crystal  space group  method  result
conichalcite calcium copper arsenate hydroxide  -  r2SCAN shifted to the HSE06 gap  absorption threshold for vertical transitions at α = 1 μm⁻¹ 4.10 eV; calculated absorption onset energy minus bandgap 0.10 eV; absorption threshold for vertical transitions at α = 10 μm⁻¹ 4.28 eV; linear absorption coefficient (direct transitions, 589 nm) 0.00 per μm; ideal solar cell efficiency for a 0.5 μm thick absorber with direct absorption only 0.0 %
Hf2ZrN2  R-3m, #166  HSE  calculated electronic band gap 0.00 eV
C5H5AgO4  C2/c, #15  r2SCAN+rVV10  pressure coefficient of the band gap dE_g/dP -1.8 meV/GPa; calculated ∂Eg/∂(ln V) 0.02 eV; calculated direct-gap volume deformation potential aV 1.53 eV; inverse volume compressibility 12.7 GPa
In3Te  Imma, #74  r2SCAN+rVV10  EFG Vzz (Te) -5.00 ×10²¹ V/m²; electric field gradient asymmetry η at the tellurium nucleus 0.50
YMnIrGe2  I-4m2, #119  r²SCAN  per-atom electron population of the occupied Ge(4s) states 1.3; germanium 4s band centre (filled states only, Fermi level at zero) -9.84 eV; per-atom electron population of the occupied Ge(4p) states 3.1; germanium 4p band centre (filled states only, Fermi level at zero) -3.96 eV
KPb2(CO3)2F  P63/mmc, #194  r2SCAN shifted to the HSE06 gap + spin-orbit coupling  ordinary index no at 589 nm (E ⊥ c) 2.04; refractive index nc at 589 nm 1.79
Mg3Ga2Se6  R3, #146  r2SCAN+rVV10  EFG Vzz (Mg) -1.28 ×10²¹ V/m²; electric field gradient asymmetry η at the magnesium nucleus 0.20; magnitude of CQ(Mg) 6.15 MHz; highest zero-field quadrupole resonance frequency of the Mg nuclei 1.83 MHz
SeBr2Cl3F6  C2/m, #12  r2SCAN+rVV10  N_4p(EF) of Se in states/(eV·Se atom) 0.00; N_4p(EF) of Br in states/(eV·Br atom) 0.29; N_3p(EF) of Cl in states/(eV·Cl atom) 0.21; N_2p(EF) of F in states/(eV·F atom) 0.00
Rb2KNbOF5  I4mm  r2SCAN shifted to the HSE06 gap  ordinary index no at 589 nm (E ⊥ c) 1.49; refractive index nc at 589 nm 1.59
PtSnS4  C2/m, #12  r2SCAN+rVV10 shifted to the HSE06 gap  real part of the refractive index at 589 nm with the electric field 34° off the a axis 3.33; n (λ = 589 nm, E at 23° to c) 3.55; refractive index nb at 589 nm 3.82
Ti4NbCo  P4/mmm  r²SCAN  NN Ti–Co separation 2.58 Å; distance between nearest titanium atoms 2.82 Å; NN Ti–Nb separation 2.96 Å
RbNbS6  Cc, #9  r2SCAN+rVV10 shifted to the HSE06 gap  real part of the refractive index at 589 nm with the electric field 12° off the a axis 2.52; refractive index nb at 589 nm 2.58; n (λ = 589 nm, E at 12° to c) 2.76